Calculated properties

crystal & system & theory & remark & result \\
\hline
interstitial H in amorphous In-Sn-Zn oxide (In:Sn:Zn = 3:1:2) & 145-atom sample no. 2, Fermi level at the conduction band minimum, against ½H2 & HSE06 (relaxed in HSE06) & a learned potential made the glass; the activation energy is too high, to judge by measurements on In-Ga-Zn oxides & lowest formation energy plus long-range migration barrier (charge +1) -0.26 eV \\
rutile (TiO$_2$) & Pt incorporated on the Ti sublattice, charge +1, spin 1/2, about C1 symmetry, nucleus: O with 3 Ti at 1.92 to 2.05 Å, 2.77 Å from the atom with the most spin & HSE & - & isotropic ¹⁷O hyperfine coupling a -1.80 MHz; axial ¹⁷O hyperfine coupling b (A∥ = a + 2b) -2.57 MHz; net spin on the atom (in its Voronoi cell) 0.013 electrons; net p spin on the atom (in its PAW sphere) 0.013 electrons \\